Computed values

When gallium on the arsenic site near the Al2O3/In0.5Ga0.5As(110) interface (0.7 Å into the In0.5Ga0.5As from interface 1, the upper (110) face of In0.5Ga0.5As against Al2O3, at a site bonded to 1 Al + 2 Ga + 1 In) is calculated with r2SCAN meta-GGA (remark: one site in one model; includes a wider rearrangement of the stack; the same calculation in HSE06 missed its lab check), the effective correlation energy U (charge +1) is 0.20 eV and the effective correlation energy U (charge 0) is 2.35 eV. When vacancy-mediated migration of Ca in TaB2 in P6/mmm (substituting for Ta, as a complex with a vacant Ta site) is calculated with PBEsol on r2SCAN geometries (remark: not checked against measurements; activation energies built on it missed their lab check), the migration barrier (within the (001) plane) is 6.72 eV, the upper bound on the migration barrier (in all three dimensions) is 9.51 eV and the top of the highest hop in which the guest moves (above the lowest guest-vacancy pair) is 5.10 eV. When an ordered monolayer of the thiol C11H25NS (R-SH → RS* + ½ H2, R = 11-aminoundecyl) on clean Cu(100) (packing density 5.26 molecules/nm², 2 per supercell) is calculated with rev-vdW-DF2 (remark: this kind of calculation missed its lab check; without the metal adatoms that real thiolates bind; such changes were mostly too negative), the change in work function on coating is -2.47 eV. When a Cl-on-C substitution adjacent to a N-on-C substitution (Cl_C–N_C) in 4H-SiC (4H polytype, charge +1, spin 1/2, on the hexagonal site of C and the hexagonal site of C, about C1 symmetry, nucleus: Si with 4 C at 1.88 to 1.90 Å and 1 Si at 2.64 Å, 2.64 Å from the atom with the most spin) is calculated with PBEsol on HSE06 geometries (remark: the isotropic part lacks core polarization), the isotropic ²⁹Si hyperfine coupling a is -24.3 MHz and the axial ²⁹Si hyperfine coupling b (A∥ = a + 2b) is -1.47 MHz. When reacted atomic N (turned into CH3N (with CH3 from the slab, on Si)) on amorphous SiO2 bearing 4.1 silicon-bound CH3 groups per square nanometer (surface coverage 0.69 nm⁻²) is calculated with r2SCAN on r2SCAN+rVV10 geometries (remark: one small patch, and a learned potential made the glass; other products may be lower), the shift of the vacuum level by the adsorbate (relative to the adsorbate-free surface) is 0.15 eV. We ran PBEsol ΔSCF on r2SCAN+rVV10 geometries on a Cl atom (bonded to Cl) of intact adsorbed Cl2 on monoclinic HfO2(001) after fluorination, with 7.6 F atoms/nm² in bridge sites (surface coverage 0.95 nm⁻²) (remark: its lab check passed, but had no case like this; one of several forms of this termination; the surface is metastable, as it has a lower form; less sure, as electrons probably drifted into a level that the hole pulls down) and found that its core-level Cl 2p3/2 binding energy (from the vacuum level of the adsorbate-free surface, calibrated to one measured line) is 205.74 eV. We ran LAK on r2SCAN geometries on an In atom (bonded to 5 O at 2.05 to 2.28 Å) in amorphous phase of In-Ga-Zn-O with 5:1:3 cation stoichiometry (no defects, quench #6) (remark: such values missed their lab check, which had only other elements; a learned potential made the glass) and found that its quadrupole coupling C_Q of ¹¹⁵In is -349 MHz. When a near-interface O vacancy complexed with 2 H atoms at Al2O3/GaN(0001) (1.1 Å into amorphous Al2O3 from interface 1 (Ga face, (0001), of GaN)) is calculated with HISS (remark: one site in one model; shallow levels aren't counted; the passivant doesn't stay bonded at the defect; includes a wider rearrangement of the stack), the stable charge with the Fermi level at the VBM of GaN is 4 e and the stable charge with the Fermi level at the CBM of GaN is 0.00 e. We ran r2SCAN with half a core hole on an O atom (neighbours Ga at 1.95 Å (which has 4 O), Zn at 1.98 Å (4 O), In at 2.14 Å (5 O), In at 2.27 Å (6 O)) in amorphous In-Ga-Zn oxide (In:Ga:Zn = 5:1:6) (defect-free, quenched sample 6, 1 eV broadening, energy scale calibrated to ZnO's measured peak) (remark: such values missed their lab check; a learned potential made the glass) and found that its onset of the O K-edge absorption (where the cross-section reaches 0.25 Mb) is 532.21 eV, its centroid of the O K-edge absorption (over 528 to 548 eV) is 538.65 eV, its peak energy of the O K-edge absorption (1st of 3 peaks) is 534.3 eV, its peak energy of the O K-edge absorption (2nd of 3 peaks) is 536.9 eV and its peak energy of the O K-edge absorption (3rd of 3 peaks) is 539.3 eV. We ran r2SCAN ΔSCF on a Zn atom (with a share of the trapped electrons; neighbours O at 1.97, 2.05 and 2.22 Å; nearest metal Zn at 2.34 Å; 2.39 Å from the defect) at interstitial H (charge -1; as a hydroxyl; nearest metals Zn at 2.2 Å, Zn at 2.4 Å, Zn at 2.4 Å, Zn at 2.4 Å and Zn at 2.7 Å) in amorphous Ga-Zn oxide (Ga:Zn = 1:2) (remark: not checked against measurements; a learned potential made the glass; metals trap two of the electrons, and in HSE06 such forms are almost never as stable as charge +1; includes a lasting rearrangement of the glass; without the cell's charged background, about 0.2 eV higher per unit of positive charge) and found that its core-level Zn 2p binding-energy shift (relative to its element's mean in the defect-free film) is -0.40 eV. When polar orthorhombic (Pca21) Hf0.25Zr0.75O2 with La on 6.25% of the cation sites and compensating vacancies on 1.56% of the O sites (stress-free, one quasi-random Zr23Hf7La2O63 cell) is calculated with DFT (PBEsol), the mean static permittivity (at fixed strain) is 26.4, the static permittivity along the long axis a (at fixed strain) is 23.0, the static permittivity along b (at fixed strain) is 27.9 and the static permittivity along the polar axis c (at fixed strain) is 28.1. We ran rev-vdW-DF2 on a single aluminum solute atom on a substitutional site 4.6 Å below the (100) surface of tungsten (remark: this method missed its lab check on pure metals) and found that its substitution energy (Al taken from solid Al, W returned to solid W) is 0.49 eV. When an O atom (bonded to 3 In; 3.14 Å from the defect) at interstitial H (charge -1; as a hydroxyl; nearest metals Zn at 2.4 Å, In at 2.6 Å, In at 2.9 Å, In at 3.0 Å and In at 3.0 Å) in amorphous ternary oxide containing indium and zinc in a mole ratio of 5 to 1 is calculated with r2SCAN meta-GGA (remark: not checked against measurements; a learned potential made the glass; the structure isn't a minimum in HSE06; it may ionize in a larger cell; metals trap two of the electrons, and in HSE06 such forms are almost never as stable as charge +1; includes a lasting rearrangement of the glass; without the cell's charged background, about 0.2 eV higher per unit of positive charge; with the core hole its sign may differ), the initial-state O 1s binding-energy shift (relative to its element's mean in the defect-free film) is -0.32 eV and the initial-state O 1s binding-energy shift (relative to the same atom without the defect) is 0.08 eV. When an In atom (with a share of the trapped electrons; neighbours O at 2.14, 2.22, 2.27, 2.42 and 2.45 Å; nearest metal Zn at 3.02 Å; 3.4 Å from the defect) at an O vacancy holding one H (charge -1; as H on metal; the missing O was bonded to 2 In, 1 Ga and 1 Zn; nearest metals Zn at 1.9 Å, In at 2.3 Å, In at 2.3 Å, Ga at 2.5 Å and In at 3.4 Å) in amorphous phase of In-Ga-Zn-O with 1:2:1 cation stoichiometry is calculated with HSE06 on r2SCAN geometries (remark: such values missed their lab check, which had only other elements; a learned potential made the glass; it may ionize in a larger cell; metals trap two of the electrons, and in HSE06 such forms are almost never as stable as charge +1; the sign means little, as η is near 1), the quadrupole coupling C_Q of ¹¹⁵In is 184 MHz and the field-gradient asymmetry η is 0.91. When an Ag-on-Zn substitution adjacent to a Li-on-Zn substitution (Ag_Zn–Li_Zn) in wurtzite ZnO in P6_3mc (lowest-energy structure taken separately for each charge) is calculated with r2SCAN meta-GGA (remark: not checked against measurements), the lowest principal value of the elastic dipole (positive if it expands the crystal) (charge -1, Fermi level at the valence band top) is -0.8 eV, the middle principal value of the elastic dipole (positive if it expands the crystal) (charge -1, Fermi level at the valence band top) is 1.1 eV and the highest principal value of the elastic dipole (positive if it expands the crystal) (charge -1, Fermi level at the valence band top) is 4.2 eV. When gaseous AlCl2(dmp) (name: dichloro(3-dimethylaminopropyl)aluminium) is calculated with binary-encounter-Bethe (BEB) theory on Hartree-Fock orbitals with an ωB97M-V threshold (remark: this method missed its lab check), the peak total electron-impact ionization cross section is 23.3 Å². When the band of the antisymmetric Ru-N stretch of NH2 bonded to two Ru (2 modes per cell) at the reacting site after the step N2H4 → NH2* + NH2* (N2H4 dissociates at its N-N bond) on bare Ru(0001) (1.0 nm² cell) is calculated with rev-vdW-DF2 (remark: the product may have lower forms), the mean length of the stretching bonds is 2.116 Å. We ran HSE06 on r2SCAN geometries on an O atom (bonded to 2 In and 2 Ga; 3.95 Å from the defect) at interstitial H (charge -1; as a hydroxyl; nearest metals Ga at 2.4 Å, In at 2.6 Å, Ga at 2.7 Å, Ga at 2.8 Å and Ga at 3.1 Å) in amorphous ternary oxide containing indium and gallium in a mole ratio of 1 to 2 (remark: such values missed their lab check; a learned potential made the glass; metals trap two of the electrons, and in HSE06 such forms are almost never as stable as charge +1; includes a lasting rearrangement of the glass) and found that its quadrupole coupling C_Q of ¹⁷O is -1.63 MHz. When La on Hf's site next to a vacancy of O in HfZrO4 in Pc (polar orthorhombic phase, Hf and Zr in alternate (001) planes, charge 0, spin 1/2, on the O site with 2 Hf and 1 Zr at a mean 2.11 Å, about C1 symmetry, nucleus: Zr with 7 O at 2.04 to 2.27 Å, 3.53 Å from the atom with the most spin) is calculated with HSE06 hybrid DFT, the quadrupole coupling eQVzz/h of ⁹¹Zr is 21.5 MHz, the field-gradient asymmetry η is 0.51, the net spin on the atom (in its Voronoi cell) is 0.007 electrons, the net s spin on the atom (in its PAW sphere) is 0.002 electrons and the net d spin on the atom (in its PAW sphere) is 0.004 electrons. We ran HSE06 on r2SCAN geometries on an O atom (bonded to 2 Ga and 1 Zn; 3.34 Å from the defect) at an O vacancy with one H 3.9 Å away (charge +1; as H on metal; the missing O was bonded to 3 Ga; the metals nearest to the vacant site are Ga at 1.8 Å, Ga at 2.1 Å, Ga at 2.4 Å, Ga at 2.9 Å and Ga at 3.2 Å) in amorphous ternary oxide containing gallium and zinc in a mole ratio of 5 to 1 (remark: such values missed their lab check; a learned potential made the glass) and found that its quadrupole coupling C_Q of ¹⁷O is 6.18 MHz. When CH3CH(CH3)OH(a) → CH3CH(CH2)OH(a) + H(a) on the Pt(111) facet is calculated with RPBE//rev-vdW-DF2 (remark: the reactant is unbound in this method, so this means little), the activation barrier from the adsorbed reactant is 1.07 eV. We ran harmonic transition-state theory on RPBE//rev-vdW-DF2 on Hf(NH3)Br4* → Hf(HBr)(NH2)Br3* on Hf/N-terminated HfN(100) and found that its log10 of the forward rate constant in s⁻¹ (200 °C) is -2.5, its log10 of the forward rate constant in s⁻¹ (300 °C) is 0.2, its log10 of the forward rate constant in s⁻¹ (400 °C) is 2.1 and its log10 of the backward rate constant in s⁻¹ (300 °C) is 11.7. When an O atom (of a hydroxyl; neighbours Ga at 2.05 Å (which has 3 O), Zn at 2.11 Å (4 O), In at 2.34 Å (6 O); H at 0.983 Å; 0.98 Å from the defect) at interstitial H (charge -1; as a hydroxyl; nearest metals Ga at 2.3 Å, Zn at 2.4 Å, Zn at 2.7 Å, In at 2.8 Å and Ga at 2.8 Å) in amorphous In-Ga-Zn oxide (In:Ga:Zn = 1:3:2) is calculated with r2SCAN meta-GGA (remark: not checked against measurements; a learned potential made the glass; metals trap two of the electrons, and in HSE06 such forms are almost never as stable as charge +1; includes a lasting rearrangement of the glass; without the cell's charged background, about 0.2 eV higher per unit of positive charge; with the core hole its sign may differ), the initial-state O 1s binding-energy shift (relative to its element's mean in the defect-free film) is 1.03 eV and the initial-state O 1s binding-energy shift (relative to the same atom without the defect) is 1.09 eV. When the gas-phase ligand exchange Rh(acac)(cod) + AlI3 → Rh(cod)I + Al(acac)I2 (acac: acetylacetonate, cod: 1,5-cyclooctadiene) is calculated with r2SCAN-D4//ωB97X-D3(BJ) (remark: not checked against measurements; a far lower saddle may exist), the transition-state enthalpy at 298 K (relative to the separated reactants, singlet path, step 2 of 2) is -123.4 kJ/mol.